Computed values

According to the RPA on a reaction (on r2SCAN's orbitals), magnesium beryllium hydride (MgBe2H6) in No. 72 has an energy cost of H2 loss within the random-phase approximation (RPA) of 0.28 eV per molecule.